Compound & Symmetry & Theory & Result \\
\hline
Mo5Pt3 & Cmmm & r²SCAN & ⟨V$_{Bader}$⟩(Mo) 13.8 Å3; ⟨V$_{Bader}$⟩(Pt) 17.8 Å3 \\
orthorhombic HfCo & Immm, no. 71 & r²SCAN & ⟨V$_{Bader}$⟩(Hf) 14.0 Å3; ⟨V$_{Bader}$⟩(Co) 17.5 Å3 \\
hexagonal Zr$_{3}$CoAl$_{3}$Ge$_{2}$ & P$\bar{6}$2m, no. 189 & r²SCAN & ⟨V$_{Bader}$⟩(Zr) 15.2 Å3; ⟨V$_{Bader}$⟩(Co) 24.7 Å3; ⟨V$_{Bader}$⟩(Al) 9.8 Å3; ⟨V$_{Bader}$⟩(Ge) 26.2 Å3 \\
tetragonal YMgRh$_{2}$ & P4/mmm, no. 123 & r²SCAN & ⟨V$_{Bader}$⟩(Y) 13.5 Å3; ⟨V$_{Bader}$⟩(Mg) 5.7 Å3; ⟨V$_{Bader}$⟩(Rh) 25.1 Å3 \\
rhombohedral AgPd$_{3}$Te$_{6}$ & R3, no. 146 & r2SCAN+rVV10 & ⟨V$_{Bader}$⟩(Ag) 20.1 Å3; ⟨V$_{Bader}$⟩(Pd) 18.5 Å3; ⟨V$_{Bader}$⟩(Te) 29.3 Å3 \\
monoclinic K$_{3}$Y$_{2}$PuS$_{6}$ & C2/m, no. 12 & r2SCAN+rVV10 & ⟨V$_{Bader}$⟩(K) 20.7 Å3; ⟨V$_{Bader}$⟩(Y) 14.6 Å3; ⟨V$_{Bader}$⟩(Pu) 20.6 Å3; ⟨V$_{Bader}$⟩(S) 33.2 Å3 \\
triclinic C$_{9}$H$_{15}$NO$_{2}$ & P1, no. 1 & r2SCAN+rVV10 & ⟨V$_{Bader}$⟩(C) 7.9 Å3; ⟨V$_{Bader}$⟩(H) 6.5 Å3; ⟨V$_{Bader}$⟩(O) 18.0 Å3; ⟨V$_{Bader}$⟩(N) 12.9 Å3 \\
BaZnSn2S6 & C2/c & r2SCAN+rVV10 & ⟨V$_{Bader}$⟩(Ba) 27.8 Å3; ⟨V$_{Bader}$⟩(Zn) 13.3 Å3; ⟨V$_{Bader}$⟩(Sn) 16.9 Å3; ⟨V$_{Bader}$⟩(S) 30.3 Å3 \\
monoclinic SrAg$_{2}$In$_{2}$ & C2/m, no. 12 & r²SCAN & ⟨V$_{Bader}$⟩(Sr) 21.5 Å3; ⟨V$_{Bader}$⟩(Ag) 25.9 Å3; ⟨V$_{Bader}$⟩(In) 28.0 Å3 \\
ScZnIn & P63mc & r²SCAN & ⟨V$_{Bader}$⟩(Sc) 12.9 Å3; ⟨V$_{Bader}$⟩(Zn) 20.2 Å3; ⟨V$_{Bader}$⟩(In) 27.2 Å3 \\
trigonal Zr$_{2}$Rh$_{12}$Si$_{7}$ & P$\bar{3}$, no. 147 & r²SCAN & ⟨V$_{Bader}$⟩(Zr) 14.0 Å3; ⟨V$_{Bader}$⟩(Rh) 16.9 Å3; ⟨V$_{Bader}$⟩(Si) 10.1 Å3 \\
OsSb2 & Pnnm & r²SCAN & ⟨V$_{Bader}$⟩(Os) 20.4 Å3; ⟨V$_{Bader}$⟩(Sb) 22.3 Å3 \\
Ca2PtN2 & I4/mmm & r²SCAN & ⟨V$_{Bader}$⟩(Ca) 12.3 Å3; ⟨V$_{Bader}$⟩(Pt) 24.3 Å3; ⟨V$_{Bader}$⟩(N) 15.7 Å3 \\
orthorhombic La$_{6}$Y$_{5}$Sc & Immm, no. 71 & r²SCAN & ⟨V$_{Bader}$⟩(La) 35.7 Å3; ⟨V$_{Bader}$⟩(Y) 33.5 Å3; ⟨V$_{Bader}$⟩(Sc) 32.3 Å3 \\
CaYCo4 & F-43m & r²SCAN & ⟨V$_{Bader}$⟩(Ca) 12.1 Å3; ⟨V$_{Bader}$⟩(Y) 15.0 Å3; ⟨V$_{Bader}$⟩(Co) 16.5 Å3 \\
C2H5N4Cl & P21 & r2SCAN+rVV10 & ⟨V$_{Bader}$⟩(C) 10.8 Å3; ⟨V$_{Bader}$⟩(H) 3.9 Å3; ⟨V$_{Bader}$⟩(N) 12.8 Å3; ⟨V$_{Bader}$⟩(Cl) 35.6 Å3 \\